[r²SCAN] AlHfGe (No. 63): crystal density = 8.70 g/cm^3, formation energy with respect to competing phases = 61 meV per atom, cohesion energy = 5.10 eV per atom, total density of states (TDOS) at E_F = 0.42 per eV per atom
[r²SCAN] LiAuS (Fddd): crystal density = 6.85 g/cm^3, formation energy with respect to competing phases = -6 meV per atom, cohesion energy = 3.48 eV per atom
[r2SCAN+rVV10] Sn4TlBa (No. 191): crystal density = 7.49 g/cm^3, formation energy with respect to competing phases = 31 meV per atom, cohesion energy = 3.41 eV per atom, total density of states (TDOS) at E_F = 0.44 per eV per atom
[PBE] Cd2HgPd (No. 139): crystal density = 11.27 g/cm^3, formation energy with respect to competing phases = 70 meV per atom, cohesion energy = 1.50 eV per atom, total density of states (TDOS) at E_F = 0.30 per eV per atom
[r2SCAN+rVV10] ZrTi2Pt (P42/mmc): crystal density = 9.21 g/cm^3, cohesion energy = 6.09 eV per atom, total density of states (TDOS) at E_F = 0.868 per eV per atom
[r2SCAN+rVV10] Mg2LiNaAs2 (No. 186): crystal density = 3.10 g/cm^3, cohesion energy = 2.86 eV per atom
[r²SCAN] LaRh6Si4 (P-6m2): crystal density = 8.89 g/cm^3, formation energy with respect to competing phases = -26 meV per atom, cohesion energy = 6.05 eV per atom, total density of states (TDOS) at E_F = 0.31 per eV per atom
[PBEsol] PbBa7Cl16 (No. 225): crystal density = 3.88 g/cm^3
[r2SCAN+rVV10] L-SbOF (Pnma): crystal density = 4.82 g/cm^3, formation energy with respect to competing phases = 34 meV per atom, cohesion energy = 4.09 eV per atom
[PBEsol] lead metastannate (PbSnO3) (No. 161): crystal density = 9.12 g/cm^3 [measured: PbSnO3 (phase not stated): density 8.1 g/cm³]
[r2SCAN+rVV10] Al4Zr2C5 (No. 166): crystal density = 4.42 g/cm^3, formation energy with respect to competing phases = 30 meV per atom, cohesion energy = 6.47 eV per atom, total density of states (TDOS) at E_F = 0.17 per eV per atom
[LDA] InPdLi2 (No. 216): crystal density = 6.48 g/cm^3, total density of states (TDOS) at E_F = 0.36 per eV per atom
[r²SCAN] Mn2WB4 (No. 71): crystal density = 9.37 g/cm^3, formation energy with respect to competing phases = 37 meV per atom, cohesion energy = 5.99 eV per atom, total density of states (TDOS) at E_F = 0.30 per eV per atom
[r2SCAN+rVV10] YCuSe2 (P3m1): crystal density = 5.66 g/cm^3, formation energy with respect to competing phases = 14 meV per atom, cohesion energy = 4.89 eV per atom [measured: YCuSe2 (trigonal, P-3): density 5.57 g/cm³ (X-ray)]
[r²SCAN] Cd5HgMg2Li2 (No. 166): crystal density = 6.91 g/cm^3, cohesion energy = 1.43 eV per atom, total density of states (TDOS) at E_F = 0.27 per eV per atom
[r²SCAN] calcium fluoride hydride (CaHF) (No. 189): crystal density = 2.69 g/cm^3, formation energy with respect to competing phases = 48 meV per atom, cohesion energy = 4.18 eV per atom
[optB86b-vdW] Ge2BrCl3 (No. 11): crystal density = 3.50 g/cm^3, formation energy with respect to competing phases = 7 meV per atom
[r²SCAN] LuOs3B2 (P6/mmm): crystal density = 16.20 g/cm^3, formation energy with respect to competing phases = 90 meV per atom, cohesion energy = 7.21 eV per atom, total density of states (TDOS) at E_F = 0.45 per eV per atom
[r2SCAN+rVV10] AuTe2Cl (No. 63): crystal density = 7.59 g/cm^3, cohesion energy = 2.88 eV per atom, total density of states (TDOS) at E_F = 0.057 per eV per atom
[r²SCAN] CdSbSe2I (No. 12): crystal density = 5.80 g/cm^3, formation energy with respect to competing phases = 15 meV per atom, cohesion energy = 2.49 eV per atom
[r²SCAN] Al2Tc3MoB4 (No. 38): crystal density = 7.64 g/cm^3, formation energy with respect to competing phases = -3 meV per atom, cohesion energy = 6.15 eV per atom, total density of states (TDOS) at E_F = 0.27 per eV per atom
[r2SCAN+rVV10] ScBr2 (P-3m1): crystal density = 4.34 g/cm^3, formation energy with respect to competing phases = 41 meV per atom, cohesion energy = 4.13 eV per atom, total density of states (TDOS) at E_F = 0.55 per eV per atom
[PBE] BeLaSi (No. 187): crystal density = 4.81 g/cm^3, formation energy with respect to competing phases = -26 meV per atom, cohesion energy = 4.72 eV per atom, total density of states (TDOS) at E_F = 0.74 per eV per atom
[PBEsol] Mo3Zn2Li2N6 (No. 156): crystal density = 7.09 g/cm^3
[PBEsol] BaCu4Se3 (Cmcm): crystal density = 6.78 g/cm^3
[r²SCAN] ThAgTeF3 (No. 160): crystal density = 6.22 g/cm^3, cohesion energy = 5.02 eV per atom
[r2SCAN+rVV10] PbPtF6 (R-3m): crystal density = 8.03 g/cm^3, cohesion energy = 3.83 eV per atom [measured: density 7.98 g/cm³ (BaGeF6 type, powder)]
[r²SCAN] Hg3AsS4Cl (P63mc): crystal density = 6.17 g/cm^3, formation energy with respect to competing phases = 11 meV per atom, cohesion energy = 2.26 eV per atom
[r²SCAN] Re2WB (No. 63): crystal density = 18.71 g/cm^3, formation energy with respect to competing phases = -34 meV per atom, cohesion energy = 7.56 eV per atom, total density of states (TDOS) at E_F = 0.43 per eV per atom
[r²SCAN] TaLaN2Se (No. 99): crystal density = 7.46 g/cm^3, formation energy with respect to competing phases = 144 meV per atom, cohesion energy = 6.40 eV per atom
[r2SCAN+D4] zinc carbodiimide (ZnCN2) (No. 122): crystal density = 3.40 g/cm^3, formation energy with respect to competing phases = -126 meV per atom
[r2SCAN+rVV10] Ca2BiN (Cmcm): crystal density = 5.51 g/cm^3, cohesion energy = 3.84 eV per atom, total density of states (TDOS) at E_F = 0.149 per eV per atom